## BaSrZrTiO6 in Pmm2, +4.5% biaxial strain in the (001) plane, other dimensions held
MACE-MPA-0 (machine-learned potential) results
ΔE vs. the undeformed cell: 55.20 meV per atom
direction-averaged in-plane stress σip (positive for tension): 12.35 GPa

## InGaO₃ in Cm, No. 8, +1.6% [001] uniaxial strain, lateral dimensions fixed
CHGNet 0.3.0 (machine-learned potential) results
ΔE vs. the undeformed cell: 2.348 meV per atom
uniaxial tensile stress (negative in compression): 3.540 GPa

## cubic CsPbF₃ in Pm3̄m, No. 221, +1% biaxial strain parallel to (001)
WC results
ΔE vs. the undeformed cell: 1.537 meV per atom
direction-averaged in-plane stress σip (positive for tension): 1.041 GPa

## rutile TiO2 in P42/mnm, +3.6% biaxial strain in the (001) plane
PBEsol results
ΔE vs. the undeformed cell: 27.26 meV per atom
direction-averaged in-plane stress σip (positive for tension): 11.32 GPa

## SnGe in R-3m, +2.25% uniaxial strain along [11-20], other dimensions held
PET-MAD-S 1.6 (machine-learned potential) results
ΔE vs. the undeformed cell: 4.066 meV per atom
uniaxial tensile stress (negative in compression): 1.984 GPa

## ordered Ga₀.₈Al₀.₂As₀.₂P₀.₂Sb₀.₆ in Cm, No. 8, -3% uniaxial strain parallel to [001]
PBE+D4 results
remark: doubtful: it includes the strain energy of another functional's geometry
ΔE vs. the undeformed cell: 2.323 meV per atom

## wurtzite SiGe in P63mc, -1.5% uniaxial strain along [1-100]
GFN1-xTB (tight binding) results
ΔE vs. the undeformed cell: 1.800 meV per atom
uniaxial tensile stress (negative in compression): -1.661 GPa

## MgGeN2 in P3m1, -0.5% biaxial strain in the (0001) plane
PET-MAD-S 1.6 (machine-learned potential) results
ΔE vs. the undeformed cell: 0.629 meV per atom
direction-averaged in-plane stress σip (positive for tension): -1.702 GPa

## GaAl2B2N5 in R3m, -3.6% uniaxial strain along [0001]
SevenNet-l3i5 (machine-learned potential) results
ΔE vs. the undeformed cell: 19.68 meV per atom
uniaxial tensile stress (negative in compression): -19.53 GPa

## Nb₅MoN₆ in Amm2, No. 38, -1% uniaxial strain parallel to [010]
PET-OMAD-S (machine-learned potential) results
ΔE vs. the undeformed cell: 1.266 meV per atom
uniaxial tensile stress (negative in compression): -4.049 GPa

## LaYTa₂O₈ in C2, No. 5, +1.5% biaxial strain parallel to (001)
r2SCAN results
ΔE vs. the undeformed cell: 3.536 meV per atom
direction-averaged in-plane stress σip (positive for tension): 2.705 GPa

## eta2-AlCu in C2/m, No. 12, +1.6% biaxial strain parallel to (100)
PET-OMat-S (machine-learned potential) results
ΔE vs. the undeformed cell: 4.630 meV per atom
direction-averaged in-plane stress σip (positive for tension): 3.251 GPa

## galena (PbS), -1.5% uniaxial strain parallel to [001]
PBEsol results
ΔE vs. the undeformed cell: 2.822 meV per atom
uniaxial tensile stress (negative in compression): -2.413 GPa

## Mg₃Y₂As₄ in P4̄3m, No. 215, -0.75% biaxial strain parallel to (001)
MACE-MPA-0 (machine-learned potential) results
ΔE vs. the undeformed cell: 0.819 meV per atom
direction-averaged in-plane stress σip (positive for tension): -0.594 GPa

## PbGeP2 in P3m1, -3.6% biaxial strain in the (0001) plane
PET-OMat-S+D3(BJ) (machine-learned potential) results
ΔE vs. the undeformed cell: 23.71 meV per atom
direction-averaged in-plane stress σip (positive for tension): -4.063 GPa

## Ni₂AuSn in Cmcm, No. 63, -2.4% biaxial strain parallel to (001)
PBEsol results
remark: doubtful
ΔE vs. the undeformed cell: 13.57 meV per atom

## LaCuOS in P4/nmm, No. 129, +3% uniaxial strain parallel to [110]
PET-MAD-S 1.6 (machine-learned potential) results
ΔE vs. the undeformed cell: 5.095 meV per atom
uniaxial tensile stress (negative in compression): 3.195 GPa

## ordered Ge₀.₉Si₀.₁ in I4̄m2, No. 119, +1.5% [100]/[001] shear strain
GFN1-xTB (tight binding) results
ΔE vs. the undeformed cell: 0.687 meV per atom
shear stress: 0.609 GPa

## MnB₂ in P6/mmm, No. 191, biaxially strained by +2.25% in the (0001) plane, cell otherwise fixed
PET-OMat-S (machine-learned potential) results
ΔE vs. the undeformed cell: 18.66 meV per atom
direction-averaged in-plane stress σip (positive for tension): 16.98 GPa

## ordered In₀.₇₅Ga₀.₂₅As₀.₅Sb₀.₅ in Cm, No. 8, +2.4% biaxial strain parallel to (010)
LDA results
ΔE vs. the undeformed cell: 11.08 meV per atom
direction-averaged in-plane stress σip (positive for tension): 2.485 GPa

## BaCa₂F₆ in P3̄m1, No. 164, -0.8% biaxial strain parallel to (0001)
PET-OMAD-S+D3(BJ) (machine-learned potential) results
ΔE vs. the undeformed cell: 0.642 meV per atom
direction-averaged in-plane stress σip (positive for tension): -0.873 GPa

## CoPt₂Ni₃ in Cm, No. 8, biaxially strained by +2.4% in the (100) plane, cell otherwise fixed
EAM (force field) results
ΔE vs. the undeformed cell: 17.09 meV per atom
direction-averaged in-plane stress σip (positive for tension): 8.986 GPa

## ordered Ta₀.₂Nb₀.₈N in P6̄m2, No. 187, +2% uniaxial strain parallel to [112̄0]
PET-OMat-S (machine-learned potential) results
ΔE vs. the undeformed cell: 6.759 meV per atom
uniaxial tensile stress (negative in compression): 9.641 GPa

## ordered Hg₀.₅Zn₀.₅S₀.₅Se₀.₅ in R3m, No. 160, biaxially strained by +3% in the (0001) plane, cell otherwise fixed
PBEsol results
ΔE vs. the undeformed cell: 16.36 meV per atom
direction-averaged in-plane stress σip (positive for tension): 3.709 GPa

## Ru₄Ir₃ in P3m1, No. 156, -0.75% uniaxial strain parallel to [112̄0]
CHGNet 0.3.0 (machine-learned potential) results
ΔE vs. the undeformed cell: 0.481 meV per atom
uniaxial tensile stress (negative in compression): -1.511 GPa

## In6GaAlN8 in P3m1, +3% biaxial strain in the (0001) plane
LDA results
remark: doubtful
ΔE vs. the undeformed cell: 21.79 meV per atom

## AlTaS4 in Cmmm, +2% uniaxial strain along [100], other dimensions held
MACE-MPA-0 (machine-learned potential) results
ΔE vs. the undeformed cell: 5.122 meV per atom
uniaxial tensile stress (negative in compression): 3.896 GPa

## ordered MgSe₀.₂₅Te₀.₇₅ in Cm, No. 8, -1.5% biaxial strain parallel to (001)
PBE results
ΔE vs. the undeformed cell: 2.477 meV per atom
direction-averaged in-plane stress σip (positive for tension): -0.767 GPa

## Cu4ICl3 in P-43m, -2% biaxial strain in the (111) plane
MACE-MPA-0 (machine-learned potential) results
ΔE vs. the undeformed cell: 3.313 meV per atom
direction-averaged in-plane stress σip (positive for tension): -1.190 GPa

## ordered Sn₀.₅GeSi₁.₅N₄ in Pm, No. 6, -1% uniaxial strain parallel to [010]
PET-OMat-S (machine-learned potential) results
ΔE vs. the undeformed cell: 1.357 meV per atom
uniaxial tensile stress (negative in compression): -3.669 GPa

## GeSi3O8 in Immm, +3% biaxial strain in the (010) plane
rigid-ion Morse (force field) results
ΔE vs. the undeformed cell: 26.87 meV per atom
direction-averaged in-plane stress σip (positive for tension): 15.86 GPa

## Au5Cu3Sn8 in C2/m, +0.75% biaxial strain in the (001) plane
MACE-MPA-0 (machine-learned potential) results
ΔE vs. the undeformed cell: 0.580 meV per atom
direction-averaged in-plane stress σip (positive for tension): 0.554 GPa